First-principles data

## ScCu<sub>4</sub>Cd (space group F-43m, cubic)
DFT (PBEsol) results
density of states within about 0.2 eV of the Fermi level: 0.502 states/eV per atom

## Rb<sub>2</sub>AuBr (space group Fm-3m, cubic)
PET-MAD-S 1.6 (machine-learned potential) results
formation energy: -1.16 eV per atom

## Rh3PdGa2 (space group P2/m)
DFT (r2SCAN) results
volume: 13.9 Å³ per atom

## La2RuRhGe2 (space group P-4m2)
DFT (PBEsol) results
density of states within about 0.2 eV of the Fermi level: 0.482 states/eV per atom
shear modulus (Hill average): 39.77 GPa
Young's modulus (Hill average): 102.3 GPa
elastic constant C11: 167.1 GPa
elastic constant C12: 70.21 GPa
elastic constant C13: 44.51 GPa

## BaVNiP<sub>2</sub> (space group I-4m2, tetragonal), -0.8% biaxial strain in the (110) plane
DFT (PBEsol) results
lattice constant a: 3.853 Å
lattice constant c: 12.41 Å
density: 5.568 g/cm³
mean distance to the nearest neighbour: 2.489 Å
shortest distance from V to its first shell of neighbours: 2.290 Å
longest distance from V to its first shell of neighbours: 2.290 Å

## Mg<sub>2</sub>CdHgZn<sub>2</sub>Te<sub>6</sub> (space group P2, monoclinic), +2.4% biaxial strain in the (001) plane
hybrid DFT (HSE06) results
lattice constant a: 4.658 Å
lattice constant b: 10.43 Å
lattice constant c: 7.370 Å
density: 5.833 g/cm³
mean distance to the nearest neighbour: 2.783 Å
shortest distance from Mg to its first shell of neighbours: 2.827 Å

## ordered Mg<sub>0.5</sub>Zn<sub>1.5</sub>Cu (space group Cmmm, orthorhombic)
DFT (r2SCAN) results
volume: 14.7 Å³ per atom

## Ba<sub>2</sub>IrNi (space group R3m, rhombohedral)
HSE06+D3(BJ) results
theoretical band gap: 0.00 eV

## Sc<sub>3</sub>GeSe<sub>2</sub> (space group Immm, orthorhombic), +1.5% uniaxial strain along [100]
MACE-MPA-0 (machine-learned potential) results
energy relative to the unstrained cell: 1.486 meV/atom
uniaxial stress, positive in tension: 1.518 GPa

## La2O2ClBr (space group P4mm)
DFT (PBEsol) results
static dielectric constant: 15.5

## Ta<sub>2</sub>W<sub>3</sub>Mo<sub>4</sub> (space group P-3m1, trigonal)
HISS results
theoretical band gap: 0.00 eV

## Ti<sub>4</sub>Al<sub>3</sub> (space group P6/mmm, hexagonal)
hybrid DFT (HSE06) results
remark: without LO-TO splitting
highest zone-center phonon: 502 cm⁻¹

## Sc<sub>3</sub>GaAl<sub>2</sub>N<sub>6</sub> (space group P3m1, trigonal)
r2SCAN+SOC results
volume: 12.5 Å³ per atom

## Zn<sub>3</sub>PI<sub>3</sub> (space group Pm, monoclinic)
B1WC results
theoretical smallest direct gap: 2.935 eV

## Mo<sub>2</sub>Ru (space group I4/mmm, tetragonal)
MS2 results
theoretical band gap: 0.00 eV

## TiW3CN3 (space group P-6m2)
SCAN results
volume: 10.0 Å³ per atom